| Formula | Space group | Case | Method | Remark | Result |
|---|---|---|---|---|---|
| densified vitreous SiO$_2$ | - | reaction Si-O + H2O → Si-OH + H-O of one molecule with one Si-O bond, one representative site, d(Si–O) = 1.62 Å, ∠Si–O–Si = 137°, attacked Si bound to 4 O, leaving O to 2 Si | rev-vdW-DF2 on r²SCAN+rVV10 geometries | barely checked against measurements; the glass is a bond-switching model; other bonds change too; probably about 0.2 eV too low, to judge by coupled cluster on molecules; includes the molecule's move from another atom, where it may react more easily; the attacked bond doesn't fully break | reaction barrier measured from the molecule's most stable state beside the bond 1.94 eV |
| amorphous In-Ga-Zn oxide (In:Ga:Zn = 1:1:4) | - | Zn atom (bonded to 3 O and 1 H; to 4 O without the defect; 1.77 Å from the defect) at an O vacancy holding one H (charge +1; as H on metal; the missing O was bonded to 1 In, 1 Ga and 2 Zn; nearest metals Ga at 1.9 Å, Zn at 2.0 Å, In at 2.5 Å, Zn at 2.6 Å and Zn at 3.3 Å) | DFT (r2SCAN) | not checked against measurements; a learned potential made the glass; without the cell's charged background, about 0.2 eV higher per unit of positive charge; with the core hole its sign may differ | Zn 1s binding energy shift in the initial-state approximation, relative to the Zn mean in the pristine film 0.99 eV; initial-state Zn 1s core-level shift (CLS) from the same atom's binding energy in the pristine structure 0.79 eV |
| amorphous In-Ga-O with In:Ga = 2:1 | - | O atom (of a hydroxyl; neighbours In at 2.11 Å (which has 5 O), In at 2.25 Å (5 O), In at 2.31 Å (6 O); H at 0.989 Å; 0.99 Å from the defect) at interstitial H (charge +1; as a hydroxyl; nearest metals In at 2.5 Å, In at 2.6 Å, Ga at 2.6 Å, In at 2.6 Å and In at 2.7 Å) | HSE06 ΔSCF on r²SCAN geometries | a learned potential made the glass; without the cell's charged background, about 0.2 eV higher per unit of positive charge | oxygen 1s core-level binding energy minus its mean value in the film without defects 1.90 eV |
| gas-phase dissociative electron attachment e⁻ + Ru(acac)(cod) → Ru(cod) + acac⁻ | - | acac: acetylacetonato, cod: 1,5-cyclooctadiene | PBE0-D3(BJ)//ωB97X-D3(BJ) | not checked against measurements | 0 K thermochemical limit for the reaction 1.47 eV |
| amorphous InGaZnO$_4$ quenched at 3 K/ps | - | In atom (bonded to 5 O; 3.21 Å from the defect) at interstitial H (charge -1; as a hydroxyl; nearest metals Ga at 2.4 Å, Ga at 2.4 Å, Zn at 2.5 Å, In at 3.1 Å and In at 3.2 Å) | LAK on r²SCAN geometries | such values missed their lab check, which had only other elements; a learned potential made the glass; metals trap two of the electrons, and in HSE06 such forms are almost never as stable as charge +1; includes a lasting rearrangement of the glass; the sign means little, as η is near 1 | ¹¹⁵In nuclear quadrupole coupling constant (C_Q) 106 MHz |
| amorphous Ga-Zn-O with Ga:Zn = 2:1 | - | O atom (bonded to 2 Ga and 1 Zn; 3.84 Å from the defect) at an O vacancy (charge 0; the missing O was bonded to 3 Ga; nearest metals Ga at 1.4 Å, Ga at 1.6 Å, Ga at 2.3 Å, Ga at 3.4 Å and Zn at 3.4 Å) | DFT (r2SCAN) | such values missed their lab check; a learned potential made the glass; the sign means little, as η is near 1 | C_Q (e²qQ/h) of ¹⁷O -4.47 MHz; quadrupolar asymmetry 0.95 |
| alpha-GaN | - | S replacing N neighboring a N monovacancy, charge 0, atom: S with 4 Ga at 2.26 to 2.40 Å, part of the defect | PBEsol ΔSCF on r²SCAN geometries | such values missed their lab check, which had only other elements | S 2p BE shift referenced to the sulfur-on-nitrogen defect with charge +1 -0.47 eV |
| amorphous In-Ga-O with In:Ga = 3:1 | - | Ga atom (bonded to 5 O; 3.83 Å from the defect) at an O vacancy (charge 0; the missing O was bonded to 3 In and 1 Ga; nearest metals Ga at 1.6 Å, In at 1.9 Å, In at 2.4 Å, In at 2.5 Å and In at 3.7 Å) | HSE06 on r²SCAN geometries | such values missed their lab check; a learned potential made the glass | ⁷¹Ga quadrupolar coupling constant C_Q 13.9 MHz |
| Cu_6 on clean Ge(100)-p(2×2) with buckled dimers | - | most stable flat-lying geometry | r²SCAN+rVV10 | - | min. d(Cu–Cu), intracluster 2.39 Å; d$_{min}$(Ge_surf) 2.40 Å; q$_B$(cluster) 0.26 e; cluster-projected net spin moment, Hirshfeld scheme 0.0 μB; adhesion energy from a single-point free-cluster reference at the supported geometry (positive if bound) 10.19 eV |
| CpH adsorbed on Rh(211) | - | - | rev-vdW-DF2 | - | vibrational zero-point energy change accompanying adsorption 0.03 eV; Bader charge on the adsorbate (net) -0.05 e; Δφ on adsorption at 1.07 nm² per adsorbate -0.69 eV; highest unscaled harmonic adsorbate frequency ω$_{max}$ 3103 cm^-1 |
| gas-phase dissociative ionization e⁻ + Ru(allyl)(cod) → Ru(cod) + allyl⁺ + 2 e⁻ | - | cod: 1,5-cyclooctadiene | r²SCAN-D4//ωB97X-D3(BJ) | not checked against measurements | 0 K thermochemical limit for the reaction 11.05 eV |
| Mg | P6$_3$/mmc | glide on (10-10) with slip vector 1/3[-12-10] | DFT (r2SCAN) | not checked against measurements | unstable SFE with out-of-plane relaxation only 238 mJ/m²; u$_{max}$/u$_{slip}$ on the γ-line, with relaxation only perpendicular to the slip plane 0.5; theoretical shear strength from the maximum slope of the γ-surface slip path, with relaxation only perpendicular to the slip plane 2.51 GPa |